First-principles data

- a Si dangling bond (backed by three C) with Sb in place of the Si near the interface of nitrided SiO2 on the polar faces of 4H-SiC, 0.7 Å into the 4H-SiC from interface 1, the Si face, (0001), of 4H-SiC against nitrided SiO2: TASK (remark: one site in one model; one charge is only metastable; the same calculation in HSE06 missed its lab check) (+2/+1) charge transition level above the VBM of 4H-SiC -0.78 eV, (+1/0) charge transition level above the VBM of 4H-SiC -0.47 eV